DFT (r2SCAN) run on monoclinic Ba₂Ag(PO₄)₂ (C2/m, no. 12) finished: density ρ = 4.38 g/cm^3, decomposition energy (negative if stable) = -6 meV/atom, cohesion energy = 5.39 eV atom⁻¹
DFT (r2SCAN) run on LiTiPtAl (F-43m), (110) surface finished: γ_surf = 2.1 J/m²
DFT (r2SCAN) run on monoclinic calcium titanium telluride CaTi₂Te₅ (C2/m, no. 12) finished: cell volume per atom = 30 Å3/atom
diffusion Monte Carlo on cohesion (with LDA's fixed nodes) run on rhombohedral calcium magnesium telluride CaMgTe₂ (R3̄m, no. 166) finished: diffusion Monte Carlo cohesive energy = 3.56 eV atom⁻¹
DFT (r2SCAN) run on hexagonal nickel boride NiB₂ (P6/mmm, no. 191) finished: density ρ = 5.66 g/cm^3, cohesion energy = 5.53 eV atom⁻¹
r2SCAN+rVV10 run on tetragonal copper manganese vanadium telluride Cu₃Mn₄VTe₈ (P4̄2m, no. 111) finished: bulk modulus K = 23 GPa
DFT (r2SCAN) run on LuMoO3 (P6322) finished: total magnetic moment per atom = 0.0 Bohr magnetons per atom
r2SCAN+U run on orthorhombic SrBiCoSbO₆ (Ama2, no. 40) finished: enthalpy of formation = -1.8 eV atom⁻¹
r2SCAN+rVV10 run on monoclinic indium gallium sulfide InGa₃S₆ (Pc, no. 7) finished: cell volume per atom = 22 Å3/atom
r2SCAN+U, by a search for non-collinear orders run on orthorhombic iron molybdenum oxide Fe₂MoO₆ (Cmc2₁, no. 36) finished: total magnetization from a noncollinear calculation = 0.00 μB per formula unit
hybrid DFT (HSE06) run on monoclinic calcium niobium molybdenum oxide Ca₂NbMoO₆ (P2₁/c, no. 14) finished: enthalpy of formation = -2.7 eV atom⁻¹
DFT (r2SCAN) run on hexagonal scandium vanadium rhenium carbide ScV₂Re₃C₄ (P6₃/mmc, no. 194) finished: enthalpy of formation = -0.3 eV atom⁻¹
DFT (r2SCAN) run on In5W8O20 (P21/c) (remark: the magnetic order is undecided) finished: total magnetic moment per atom = 0.0 Bohr magnetons per atom
r2SCAN+rVV10 run on tetragonal Hg₂ICl (P4̄2₁m, no. 113) finished: total magnetic moment per atom = 0.0 Bohr magnetons per atom
DFT (r2SCAN) run on tetragonal Sc-Fe-Ru-Ga compound Sc₃Fe₂RuGa₉ (P4/mmm, no. 123), (001) slab finished: γ_surf = 1.6 J/m²
r2SCAN+rVV10 run on rhombohedral copper gallium oxide Cu₃GaO₆ (R3, no. 146) finished: maximum local magnetic moment = 0.97 μ_B, saturation magnetization = 0.25 T, magnetic energy difference ΔE = E_other − E_FM (lowest-energy other order) = -81 meV per magnetic atom
r2SCAN+rVV10 run on cubic titanium hydride TiH (F4̄3m, no. 216) finished: enthalpy of formation = -0.4 eV atom⁻¹
DFT (r2SCAN) run on hexagonal calcium iron oxide Ca₃FeO₅ (P6₃/mmc, no. 194) finished: cell volume per atom = 13 Å3/atom
DFT (r2SCAN) run on tetragonal KLiMn₅Cu₂As₅ (P4/nmm, no. 129) finished: bulk modulus K = 41 GPa
r2SCAN+DMFT at 600 K with a fixed double counting, paramagnetic run on FeSn2 (I4/mcm) finished: DMFT spectral gap in the paramagnetic state = 0.0 eV, maximum instantaneous local moment along a single axis (DMFT) = 2.16 μ_B, long-time μ_loc (DMFT) = 1.50 μ_B
DFT (r2SCAN) run on orthorhombic iron gallium germanide Fe₂Ga₂Ge₃ (C222, no. 21) finished: enthalpy of formation = 0.0 eV atom⁻¹
r2SCAN+U run on rhombohedral calcium titanium oxide Ca₃TiO₄ (R3̄m, no. 166) finished: total magnetic moment per atom = 0.0 Bohr magnetons per atom
DFT (r2SCAN) run on CaIrO4 (P2/c) finished: cell volume per atom = 13 Å3/atom
r2SCAN+U run on CuSnO3 (P-1) finished: enthalpy of formation = -1.4 eV atom⁻¹
r2SCAN+U run on monoclinic Cu₂CdMn(AsO₄)₂ (C2/m, no. 12) finished: enthalpy of formation = -1.4 eV atom⁻¹
the learned potential PET-OMATPES, at its own relaxed structure and not DFT's run on orthorhombic NaFeCO₄ (Pbcn, no. 60) finished: V_0 (MLIP-relaxed structure) = 11.45 Å3/atom, MLIP formation energy (MLIP-relaxed structures) = -1.523 eV atom⁻¹, ΔE_MLIP vs. competing phases (all phases MLIP-relaxed) = 145 meV/atom
r2SCAN+rVV10 run on tetragonal silver telluride Ag₂Te (P4/nmm, no. 129), no spin finished: density ρ = 8.62 g/cm^3, cohesion energy = 3.01 eV atom⁻¹, N(E_F) = 0.104 per eV per atom [expt.: Ag2Te (P21/c): cohesive energy 2.82 eV per atom (heats of formation); Ag2Te (orthorhombic): density 8.4 g/cm³ (298 K)]
DFT (r2SCAN) run on tetragonal thulium iron silicide TmFe₈Si₄ (I4/mmm, no. 139) finished: enthalpy of formation = -0.3 eV atom⁻¹
DFT (r2SCAN) run on monoclinic barium copper indium sulfide Ba₂CuInS₄ (P2₁/m, no. 11) finished: cell volume per atom = 27 Å3/atom
DFT (r2SCAN) run on tetragonal strontium scandium oxide Sr₂ScO₃ (P4/nmm, no. 129) finished: density ρ = 4.02 g/cm^3, decomposition energy (negative if stable) = 9 meV/atom, cohesion energy = 5.80 eV atom⁻¹, N(E_F) = 0.20 per eV per atom
DFT (r2SCAN) run on trigonal Co-Ir-Sn compound Co₂IrSn (P3̄, no. 147) finished: density ρ = 11.66 g/cm^3, decomposition energy (negative if stable) = 118 meV/atom, cohesion energy = 4.97 eV atom⁻¹, N(E_F) = 0.54 per eV per atom
DFT (r2SCAN) run on triclinic Mn₄Al₁₁ finished: maximum local magnetic moment = 2.62 μ_B, saturation magnetization = 0.12 T, abs((N_↑ − N_↓)/(N_↑ + N_↓)) at E_F = 10 %